FeCaPC (space group P4/nmm) | DFT (r2SCAN) | theoretical VBM–CBM gap: 0.00 eV
elpasolite UNaCs2Cl6 | PBEsol+SOC | highest spin magnetic moment among all atomic sites: 2.473 Bohr magnetons | maximum on-site orbital magnetic moment (absolute value): 4.357 Bohr magnetons
Pt2CaGeSi (space group P4/nmm) | DFT (PBEsol) | density of states N(E) averaged over approximately EF ± 0.2 eV: 0.453 states/eV per atom
tetragonal GaAgS2, Na_Ga center, substituted fraction x = 1/10 | DFT (r2SCAN) | a-axis lattice constant: 5.732 Å | c lattice constant: 10.64 Å | mean distance between the dopant and its 4 nearest neighbours: 2.609 Å | volume change per atom: 1.499 %
NiCsC3N3S3 (space group P21/c) | PBEsol+U | highest spin magnetic moment among all atomic sites: 1.628 Bohr magnetons
ZnPt2Y (space group P4/mmm) | HISS | density of states N(E) averaged over approximately EF ± 0.4 eV: 0.180 states/eV per atom
WO2Cl2, S_Cl center in a sheet, with 12.5% sulfur | hybrid DFT (HSE06) (remark: doubtful) | E_vac − E_VBM: 7.77 eV
Al3Pd2PtZr3 (space group P-62m), (10-10) facet, 6.0 Å thick | hybrid DFT (HSE06) (remark: doubtful: it includes the strain energy of another functional's geometry) | surface energy σ: 2.01 J/m2